When the tetragonal SnP(101) surface is calculated with r²SCAN, the E_surf is 0.35 J/m².
When L21 InCu₂La is calculated with GGA-PBE, the magnetic moment is 0.00 μ_B/atom.
We ran GGA-PBE on the (010) surface of Ba2CaAl2Ge2 (Immm) and found that its work function φ is 1.80 eV.
We ran GGA-PBE on Re₂B (I4/mcm, No. 140) and found that its volume is 11.7 Å³ per atom.